Computed values

| formula | symmetry | case | theory | remark | result |
|---|---|---|---|---|---|
| monoclinic C2H4N2NiSe4 | P2_1/c | - | rVV10 | - | electron band mass 2.21 m_e |
| tetragonal Al2Rh4FeIn | P4/mmm | - | MACE-MPA-0 (machine-learned potential) | not the ground state | wavenumber of the lowest-lying optical phonon at the Brillouin zone centre (negative if imaginary) 111.1 cm-1 |
| hexagonal GaIn3Zn2Mg12 | P-6 | - | hybrid DFT (HSE06) | - | calculated band gap Eg 0.00 eV |
| Zr3MoC4 | I4/mmm | - | DFT-PBEsol | - | volume 12.0 Å3/atom |
| monoclinic Mn2SiGe | P2_1 | -0.8% (001) biaxial strain | PBEsol+DMFT | - | highest long-lived on-site d-electron moment in the paramagnetic (PM) phase 0.802 μ_B; largest instantaneous d-shell magnetic moment 2.037 μ_B; mass enhancement m*/m 1.954 |
| Ba5Al6 | P-6m2 | - | DFT (r2SCAN) | - | a-axis lattice constant 6.052 Å; cell length c 11.32 Å; ρ 3.923 g cm⁻³; average nearest-neighbor distance 3.183 Å |
| hexagonal CuLaGe | P6_3/mmc | - | hybrid DFT (HSE06) | - | calculated band gap Eg 0.00 eV |
| rhombohedral AlZnAg2Sc4 | R-3m | - | HSE03 | - | volume 19.9 Å3/atom |